Calculated properties

- Cr3Pt3Au2 (space group Cmmm): PBEsol (remark: not the ground state) net magnetization 1.26 μB/atom
- ScHfN₂ (space group R3̄m), neutral point defect v_Hf, periodic cell with 28 atoms: r2SCAN D(E) averaged from about 0.4 eV below to about 0.4 eV above E_F 0.155 states/eV per atom
- MgIr2O6 (space group P42/mnm): vdW-DF-cx D(E) averaged from about 0.4 eV below to about 0.4 eV above E_F 0.505 states/eV per atom
- Al3PAs2 (space group C2/m): r²SCAN+D3(BJ) D(E) averaged from about 0.4 eV below to about 0.4 eV above E_F 0.294 states/eV per atom
- Mg3CdZn4S8 (space group P3m1), neutral Cd-on-Zn antisite (site 4 of 4), 64-atom cell, from the pure elements: r²SCAN+D4 (remark: doubtful: it includes the strain energy of another functional's geometry) ΔE_f 0.32 eV
- wurtzite-derived Mg₂SbN₃, (100)-oriented surface, 5.1 Å thick film: r2SCAN electron affinity χ 3.09 eV
- MgCdZn₂Te₄ (space group P3m1), point defect Bi_Te (next to 4 Zn), 1 out of 16: r2SCAN substitution energy E_sub 2.07 eV
- IrSnS₄ (space group P2/m): rVV10 mean atomic volume 20.2 A^3/atom